DFT results

1. PbZrBr6 in P312, No. 149, nanosheet, 1-layer slab: r2SCAN+D3(BJ) formation energy -1.6 eV per atom
2. GaScIn2O6 in R3, No. 146: PBEsol formation energy -2.2 eV per atom
3. FeSe (iron(II) selenide) in P4/nmm, No. 129, nanosheet, 1-layer slab: SevenNet-0 (machine-learned potential) (remark: doubtful: it includes the strain energy of another functional's geometry) formation energy -0.3 eV per atom
4. ordered In0.5Ga1.5NAs in Pm, No. 6: PBE formation energy -0.1 eV per atom
5. ordered Hf0.5Zr0.5Al3 in I4mm, No. 107: PET-OMat-S (machine-learned potential) formation energy -0.4 eV per atom
6. ordered Zn0.4Cd0.6S0.8Te0.2 in I-4m2, No. 119: AM05 formation energy -0.5 eV per atom
7. TiMoAl6 in C2/m, No. 12: LDA (remark: doubtful: it includes the strain energy of another functional's geometry) formation energy -0.4 eV per atom
8. Al3In in Pm-3m: PBEsol (remark: doubtful: it includes the strain energy of another functional's geometry) formation energy 0.1 eV per atom
9. NiRu3Si8 in Pm-3m, No. 221: PBE formation energy -0.3 eV per atom
10. Co2NiSi6 in I4/mmm, No. 139: PBEsol (remark: doubtful: it includes the strain energy of another functional's geometry) formation energy -0.5 eV per atom
11. Sc3AlN4 in Pm-3m: LDA formation energy -2.1 eV per atom
12. Co3PtSi4 in R3, No. 146: PET-OMat-S (machine-learned potential) formation energy -0.5 eV per atom